{"compound": "H-terminated Si(100)-(2×1), one H per surface dimer atom", "system": "reaction Si-H* + BCl3 → Si-Cl* + BHCl2, surface cell area 1.18 nm², p = 10 Pa", "method": "transition-state theory on HSE06-D3(BJ)//r2SCAN+rVV10", "remark": "r2SCAN+rVV10 missed its lab check on sticking probabilities", "log10 of the net turnover frequency in s⁻¹ at 150 °C, neglecting competing reactions": -3.1, "log10 of the net turnover frequency in s⁻¹ at 250 °C, neglecting competing reactions": -2.4, "log10 of the net turnover frequency in s⁻¹ at 350 °C, neglecting competing reactions": -2.0, "log10 of the net turnover frequency in s⁻¹ at 450 °C, neglecting competing reactions": -1.6}
{"compound": "amorphous Si3N4 with 4.3 NH2 and 4.3 NH per nm²", "system": "reaction [C5H7O2]* + Hf(NO3)4 → NO3* + [C5H7O2]Hf(NO3)3 at a full inhibitor layer of acetylacetone (enol) (bound by Hacac + NH2* → C5H7O2* + NH3; 3.4 per nm²), 1.16 nm² cell, gas at 10 Pa", "method": "transition-state theory on HSE06-D3(BJ)//r2SCAN+rVV10", "remark": "not checked against measurements; a higher saddle may lie on the way; from a constrained structure, not a true saddle; its edge-sharing tetrahedra may be unusually reactive; one patch of a glass that a learned potential made; the slab has a lower form; with estimated vibrations", "log10 of the net turnover frequency in s⁻¹ at 150 °C, neglecting competing reactions": -45.9, "log10 of the net turnover frequency in s⁻¹ at 250 °C, neglecting competing reactions": -37.3, "log10 of the net turnover frequency in s⁻¹ at 350 °C, neglecting competing reactions": -31.9}
{"compound": "methylated amorphous SiO2 with 2.8 × 10¹⁴ Si-CH3/cm² and 1.4 × 10¹⁴ OH/cm² (SiOCH model)", "system": "reaction CoCp(CO)2 → Co(C5H5)(CO)* + CO (CoCp(CO)2 = dicarbonyl(cyclopentadienyl)cobalt), surface cell area 1.45 nm², p = 10 Pa", "method": "transition-state theory on r2SCAN+rVV10", "remark": "this method missed its lab check on sticking probabilities; one patch of a glass that a learned potential made; the slab may have a lower form; with estimated vibrations", "log10 of the net turnover frequency in s⁻¹ at 150 °C, neglecting competing reactions": -17.8, "log10 of the net turnover frequency in s⁻¹ at 250 °C, neglecting competing reactions": -14.1, "log10 of the net turnover frequency in s⁻¹ at 350 °C, neglecting competing reactions": -11.6, "log10 of the net turnover frequency in s⁻¹ at 450 °C, neglecting competing reactions": -9.9}
{"compound": "bare (110) face of tungsten", "system": "reaction HfCp(NMe2)3 → Hf(C5H5)(NMe2)2* + NMe2* (HfCp(NMe2)3 = (cyclopentadienyl)tris(dimethylamido)hafnium) at a full inhibitor layer of octylphosphonic acid (bound by OctPO3H2 → PC8H18O3* + ½ H2; 5.4 per nm²), less one molecule per cell,, surface cell area 1.48 nm², p = 10 Pa", "method": "transition-state theory on r2SCAN+rVV10", "remark": "not checked against measurements; a surface atom is drawn up, over an unknown barrier; from a constrained structure, not a true saddle; the final products' energy is unknown; the inhibitors move aside, over an unknown barrier; the reference layer relaxed to a lower form; with estimated vibrations", "log10 of the net turnover frequency in s⁻¹ at 150 °C, neglecting competing reactions": -110.6, "log10 of the net turnover frequency in s⁻¹ at 250 °C, neglecting competing reactions": -90.8, "log10 of the net turnover frequency in s⁻¹ at 350 °C, neglecting competing reactions": -77.4}